Simulation summary

iridium aluminum silicide (Ir3AlSi3) (P41)
functional: GGA-PBEsol
volume: 14.8 Å^3/atom

Hf3GeB4 (P-6m2)
functional: GGA-PBEsol
volume: 11.9 Å^3/atom